DFT results

compound & system & theory & remark & result \\
\hline
zinc blende Al0.67Sc0.33N with Y on 4.17% of the cation sites & stress-free, one quasi-random Al30Sc16Y2N48 cell & DFT-PBEsol & not checked against measurements & energy above the wurtzite phase 118.8 meV per formula unit \\
Ga in place of one Ti atom 4.0 Å below the Al-terminated Al3Ti(110) surface & - & rev-vdW-DF2 & this method missed its lab check on pure metals & substitution energy of Ga for Ti (Ga referenced to gas-phase GaH3 minus 3/2 H2, Ti to solid Ti) 0.26 eV \\
bare Cu(111) & bis(ethylcyclopentadienyl)ruthenium adsorbed on a full inhibitor layer of benzotriazole (bound by benzotriazole → C6H4N3* + ½ H2; 4.7 per nm²), less one molecule per cell,, 1.48 nm² cell & rev-vdW-DF2//r2SCAN+rVV10 & not checked against measurements & adsorption energy for molecular (undissociated) adsorption, negative if favorable -0.54 eV \\
gas-phase dissociation MoO(NMe2)2⁺ → MoO(NMe2)⁺ + NMe2 & - & ωB97M-V//ωB97X-D3(BJ) & not checked against measurements & energy change on dissociation at 0 K 4.05 eV \\
polar o-ZrO2 with 3.12% of the cations replaced by Sn & stress-free, one quasi-random Zr31SnO64 cell, uniform polarization reversal with oxygen crossing the cation planes, through Pbcm & r2SCAN+rVV10 & not checked against measurements & switching barrier E_b 129.4 meV per formula unit; energy offset of the reversed-polarization state from the starting state, without dopant migration 0.1 meV per formula unit; switched charge density along c divided by two (P_s) 67.4 μC/cm2 \\
amorphous HfO2 with 6.7 OH groups/nm² & surface O atom (bonded to H and 2 Hf; 1.3 Å below the surface's top heavy atom; one of 5 alike) & r2SCAN+rVV10 & one small patch, and a learned potential made the glass & O-H bond distance 0.96 angstrom; shortest O–Hf bond 2.10 angstrom; longest O-Hf bond distance 2.20 angstrom \\
isolated neutral N–Tl diatomic system & lowest electronic state found, head-on collision, by centre-of-mass energy & scalar-relativistic PBE0 & not checked against measurements & r_min(E = 300 eV) 0.693 angstrom; r_min(E = 1000 eV) 0.483 angstrom; r_min(E = 3000 eV) 0.3228 angstrom \\
layered hexagonal (held flat) AlN with B on 16.7% of the cation sites & clamped to the wurtzite phase's (0001) plane at +2% biaxial strain, one quasi-random Al40B8N48 cell & DFT-PBEsol & not checked against measurements & relative energy with respect to the wurtzite film 273.0 meV per formula unit \\